- MgZn3S2Se2 (P3m1), +2% uniaxial strain along [1-100]: SevenNet-0 (machine-learned potential) energy relative to the unstrained cell 1.793 meV/atom, uniaxial stress, positive in tension 1.272 GPa